r2SCAN meta-GGA predicts that an O vacancy holding one H in amorphous In-Ga-Zn oxide (In:Ga:Zn = 1:4:1) (Fermi level at the conduction band minimum, against ½O2 and ½H2) (remark: a learned potential made the glass; not checked against measurements; some of its traps are shallow in r2SCAN, and may ionise in a larger cell) has a root-mean-square deviation of the formation energy from its site average, charge -1 of 0.41 eV.
HSE06 (relaxed in HSE06) gives an O vacancy in amorphous In-Ga-Zn oxide (In:Ga:Zn = 3:1:2) (Fermi level at the conduction band minimum, against ½O2) (remark: a learned potential made the glass; not checked against measurements) a root-mean-square deviation of the formation energy from its site average, charge +2 of 0.59 eV.